Simulation summary

When NbNi4Ga (C2/m) (+2% biaxial strain in the (010) plane) is calculated with SevenNet-0 (machine-learned potential), the volume is 13 Å³ per atom.
When SrZrP2O8 (C2/m, No. 12) (fixed SrZrAs2O8 cell) is calculated with HSE, the calculated band gap is 5.7 eV.
We ran GGA-PBEsol on CaMgS2 (P4/mmm, No. 123) and found that its long-wavelength refractive index (mean over directions) is 2.355 and its birefringence (extraordinary less ordinary index) is -0.007.
When Ga3Al3P2As4 (P3m1, No. 156) is calculated with GGA-PBEsol, the transverse speed of sound in a polycrystal is 3.212 km/s and the elastic Debye temperature is 380.1 K.
When YSH (P63/mmc, No. 194) is calculated with vdW-DF-cx, the lowest optical phonon at the zone centre (negative if imaginary) is 132.8 cm⁻¹.
When Li4AgAu3S4 (C2/m, No. 12) is calculated with GGA-PBEsol, the formation energy is -0.7 eV per atom.
When Mn5Al2 (C2/m) (at 6 GPa) is calculated with r²SCAN, the lowest optical phonon at the zone centre (negative if imaginary) is 200.7 cm⁻¹.
We ran HSE on HgZn2CdSSe3 (Cm) and found that its shortest distance from Zn to its first shell of neighbours is 2.407 Å and its longest distance from Zn to its first shell of neighbours is 2.489 Å.
When Hg2SnGeSb4 (I-4, No. 82) is calculated with GGA-PBEsol (remark: without LO-TO splitting), the highest zone-center phonon is 203 cm⁻¹.
We ran vdW-DF-cx on SrCaNi2Ag2Si4 (C222, No. 21) and found that its density of states within about 0.4 eV of the Fermi level is 0.542 states/eV per atom and its energy of mixing from CaNiAgSi2 and SrNiAgSi2 in the I-4m2 structure is 3.740 meV/atom.
We ran MS2 on Sr2GaSi (Amm2) and found that its density of states within about 0.2 eV of the Fermi level is 0.365 states/eV per atom and its mean Fermi velocity is 3.609 10⁵ m/s.
We ran SCAN+rVV10 on HfZr2Se3S3 (P1) and found that its hole mass (harmonic mean over directions) is 0.665 m_e and its energy of mixing from HfZr2Se6 and HfZr2S6 in the P-31m structure is 1.906 meV/atom.